Simulation summary

Zr5AlPb2 in No. 140, (101)-oriented surface, 12.3 Å thick | DFT-LDA | work function 3.47 eV
TiF in R-3m, sheet, 4 layers | HISS | work function 3.77 eV
RbK2OsO4 in No. 119, (100)-oriented surface, 12.7 Å thick | WC | work function 3.01 eV
TiTaO4, slab model of the (010) surface, slab thickness of about 11 Å, indexed in the ordered cell, O atoms nearest the surface replaced with Se | r2SCAN meta-GGA | work function 4.88 eV